With r2SCAN molecular dynamics, we obtain for one impact of a neutral 35 eV Ar atom on single free-standing layer of hexagonal BN (incident along the normal, on a line that passes 0.71 Å from B at the top and 0.73 Å from N at the top, slab at 0 K) (remark: one trajectory, not a mean) a final kinetic energy Ek of the atoms left behind after a 277 fs simulation of 15.03 eV, a potential-energy increase ΔEp in the final frame, at 277 fs of 11.55 eV and an energy extracted by the damping forces emulating the rest of the solid over the whole 277 fs run of 7.85 eV.